| Crystal | Space group | System | Functional | Remark | Result |
|---|---|---|---|---|---|
| orthorhombic InS | Pnnm | - | PET-OMAD-S (machine-learned potential) | - | incompressibility 32 GPa |
| Sn$_4$S$_3$Se$_2$Te$_3$ | Pm | under uniaxial strain of -1.2% in the [010] direction | optB86b-vdW | - | density of states within about 0.4 eV of the Fermi energy 0.304 states/eV per atom |
| Rb$_5$Hg$_3$ | P3m1 | - | PET-OMAD-S (machine-learned potential) | without LO-TO splitting | maximum zone-center phonon frequency (no LO-TO splitting) 79 1/cm |
| YSc2In3N6 | C2/m | - | PBEsol | - | computed bandgap 0.2 eV |